zero-bias MIM junction of FE HfO2(001) (Pca2_1) with Cu(111) on both sides, 8 cation planes thick, fcc Cu strained to fit the film, abrupt single-domain model, polarization counted from cubic fluorite, at the interface that the polarization points away from by r2SCAN+rVV10 (remark: not checked against measurements; the electrode is strained by up to 5.3%) -> areal density of contacts from the film's O to the electrode's Cu 17.8 per nm², shortest length of contacts from the film's O to the electrode's Cu 1.98 Å, mean length of contacts from the film's O to the electrode's Cu 2.10 Å, areal density of contacts from the film's Hf to the electrode's Cu 30.6 per nm², shortest length of contacts from the film's Hf to the electrode's Cu 2.88 Å, mean length of contacts from the film's Hf to the electrode's Cu 3.35 Å